First-principles data

Q: What does rVV10 give for C10H12N2 in Cc (at 0.5 GPa) (remark: without LO-TO splitting)?
A: The maximum zone-center phonon frequency (no LO-TO splitting) is 3109 cm^-1.

Q: What does CHGNet 0.3.0 (machine-learned potential) give for VGa2O4 in Imma (remark: without LO-TO splitting)?
A: The maximum zone-center phonon frequency (no LO-TO splitting) is 499 cm^-1.

Q: What does rigid-ion Morse (force field) give for Sr2Sc2O5 in P4/mmm (remark: without LO-TO splitting)?
A: The maximum zone-center phonon frequency (no LO-TO splitting) is 860 cm^-1.

Task: estimate the MACE-MPA-0 (machine-learned potential) result for Ta$_{4}$Co$_{7}$Ag in R-3m (remark: without LO-TO splitting).
Answer: maximum zone-center phonon frequency (no LO-TO splitting) 334 cm^-1

Q: What does PBEsol give for RbBeSb in P63/mmc (remark: without LO-TO splitting)?
A: The maximum zone-center phonon frequency (no LO-TO splitting) is 493 cm^-1.

Q: What does PBEsol give for La2MnAlO6 in P4/mmm (remark: doubtful; without LO-TO splitting)?
A: The maximum zone-center phonon frequency (no LO-TO splitting) is 757 cm^-1.

Task: estimate the PBEsol result for cubic TiAl$_{3}$ (-3% [110] uniaxial strain, lateral dimensions fixed) (remark: without LO-TO splitting).
Answer: maximum zone-center phonon frequency (no LO-TO splitting) 384 cm^-1

Q: What does PET-OMat-S (machine-learned potential) give for Au$_{2}$AlInO$_{4}$ in R-3m (remark: without LO-TO splitting)?
A: The maximum zone-center phonon frequency (no LO-TO splitting) is 660 cm^-1.